Computed values

Compound, Symmetry, Method, Remark, Result
Co4 Mn1 V5, "P4/mmm, No. 123", MACE-MPA-0 (machine-learned potential), doubtful: it relaxed to a cell whose proportions differ from the given one's by over 8%, elastic constant C11 199.9 GPa; elastic constant C12 226.2 GPa; elastic constant C13 155.5 GPa; elastic constant C33 244.2 GPa; elastic constant C44 62.93 GPa
Fe1 Mn2 Si1, "F-43m, No. 216", DFT-PBEsol, doubtful, elastic constant C11 388.3 GPa; elastic constant C12 187.7 GPa; elastic constant C44 183.0 GPa; Poisson's ratio (Hill average) 0.262; longitudinal speed of sound in a polycrystal 7.660 km/s; transverse speed of sound in a polycrystal 4.348 km/s
Cl1 Cs1 F2, "P63/mmc, No. 194", PET-MAD-S 1.6 (machine-learned potential), -, elastic constant C11 24.74 GPa; elastic constant C12 14.17 GPa; elastic constant C13 11.19 GPa; elastic constant C33 13.03 GPa; elastic constant C44 -0.98 GPa
Au2Pb, Fm-3m, DFT-PBEsol, doubtful: the cell is unstable against strain in DFT, elastic constant C11 55.55 GPa; elastic constant C12 78.82 GPa; elastic constant C44 -20.84 GPa